the reaction cyclo[C(CH2CH3)(O)CHCHCHCH]* + O* → cyclo[C(CH2CH3)(O)CHCCHCH]* + OH* on Ir(211)
functional: RPBE//rev-vdW-DF2
remark: not checked against measurements
reaction energy (each species adsorbed separately): 0.77 eV

CH₄ on the bare tungsten (110) surface, molecular adsorption, coverage 0.88 nm⁻²
functional: r2SCAN+rVV10
net Bader charge on the adsorbate: -0.03 e
work function change on adsorption: -0.20 eV

gas-phase dissociative electron attachment e⁻ + GaMe2Ph → GaMePh⁻ + CH3
functional: PBE0-D3(BJ)//ωB97X-D3(BJ)
remark: not checked against measurements
thermochemical threshold energy at 0 K: 2.01 eV

gas-phase dissociative ionization e⁻ + TaEtCl2 → TaCl2 + C2H5⁺ + 2 e⁻
functional: CCSD(T)//ωB97X-D3(BJ)
remark: not checked against measurements; a ground state's spin is unsure
thermochemical threshold energy at 0 K: 10.91 eV